derived from a calculation of effective masses (r²SCAN on HSE06's structure, without spin-orbit coupling) predicts that AgBiS2 (R-3m) has an electron Fermi surface complexity factor of 2.2. derived from a calculation of effective masses (r²SCAN on HSE06's structure, without spin-orbit coupling) gives stannite Cu2ZnSiTe4 an electron Fermi surface complexity factor of 2.2.